First-principles data

According to BEEF-vdW, the (10-10) surface of LaAu2In (space group P63/mmc) (12.5 Å film) has a WF of 3.68 eV.

According to r2SCAN+SOC, Nb5Mo4Al (space group P4/mmm) (remark: doubtful: it includes the strain energy of another functional's geometry) has a formation energy from the elements of -0.16 eV per atom.

At the HSEsol level, the (010) surface of Pb3SSe2 (space group P21/m) (8.5 Å film) shows an electron affinity (EA) of 3.30 eV.

At the r2SCAN level, neutral Cd on the Pb site in trigonal CdPb₂S₃ (space group #164) (24-atom cell) shows a mean outward displacement of first-shell atoms from the defect site of -0.131 Å and a largest host-atom relaxation distance of 0.132 Å.

At the HSEsol level, tetragonal GdTe₆Tl₉ (space group #87) shows a maximum local spin moment of 7.078 μ_B.

According to AM05, neutral Si on the Ge site (next to 2 Ge and 2 Si) in tetragonal CGe₄Si (space group #119) (30-atom cell) has a density of states within about 0.4 eV of the Fermi energy of 0.101 states/eV per atom.

According to LDA, a (111) film of CoPt₃ (about 11 Å thick, with Zn for the outermost Co) has a WF of 5.65 eV.

At the r2SCAN level, Co on the Fe site in tetragonal Fe₂S₂Tl (space group #139) (1 in 10) shows a substitutional energy of -0.16 eV.

According to rVV10, Ag on the Zr site in CdI2-type Te₂Zr (1 in 9) has an a of 4.031 Å, a unit-cell edge length c of 6.675 Å, a ⟨dNN⟩ (dopant site, 6-fold coordination) of 2.974 Å and a relative change in mean atomic volume of -0.240 %.

At the EAM (force field) level, Pd5PtPb14 (space group I4mm) shows an ω_max(Γ) of the simulation cell of 124.7 cm-1.

At the PBEsol level, neutral Tl on the Te site (8-fold site) in tetragonal Te₃Tl₅ (space group #140) (32-atom cell, Tl-rich) shows a ΔEf of 0.01 eV.

At the SG4 level, a (110) slab of tetragonal MoNi₂Ti₃ (space group #123) (6.6 Å film) shows a WF of 4.29 eV.

At the r2SCAN level, In on the Zn site (site 2 of 3) in trigonal Cd₃Se₂Te₄Zn₃ (space group #156) (1 in 9) shows an a of 4.402 Å, a unit-cell edge length c of 21.73 Å, a ⟨dNN⟩ (dopant site, 4-fold coordination) of 2.886 Å and a relative change in mean atomic volume of 2.065 %.

According to DD-RSH-CAM, Cu on the Ga site in hexagonal GaInO₃ (1 in 6) (remark: doubtful) has a calculated largest energy gap near the Fermi level of 3.776 eV. As measured, undoped GaInO3 (β-Ga2O3 type, C2/m) has a band gap of 3.3 eV (approximate).

According to optB86b-vdW, tetragonal Al₄Ir₂NiRu (space group #99) has a density of states within about 0.2 eV of the Fermi energy of 0.221 states/eV per atom.

At the mBEEF level, La on the Gd site in cubic Gd₂O₇Ti₂ (space group #227) (1 in 8) (remark: doubtful: it includes the strain energy of another functional's geometry) shows a substitutional energy of -0.21 eV.